First-principles data

Within Meep, on r2SCAN, CuHg₃Se₄ (No. 121) is found to have a WGP extinction ratio at 193 nm of 29.1 dB and a transmittance of the wire-grid polariser at a wavelength of 193 nm of 28 %.
TiV6Cr (Pm-3) was studied in Meep, on r2SCAN, where its WGP extinction ratio at 193 nm equals 11.8 dB and its transmittance of the wire-grid polariser at a wavelength of 193 nm equals 29 %.